Computed values

Crystal  System  Method  Remark  Electron affinity χ [eV]
lead diiodide  2D form, bilayer, 0° twist, I over deeper-lying I  SCAN  -  3.86
InGaSSe  2D form, two monolayers in the same orientation, selenium above sulfur  HSE06+D3(BJ)  doubtful  4.51